formula	symmetry	method	mean electron mass [m_e]
mullite-type BiMn<sub>2</sub>O<sub>5</sub>	-	r2SCAN+U	3.60
Tl<sub>2</sub>TbDySe<sub>4</sub>	P2/m	r2SCAN+rVV10	0.79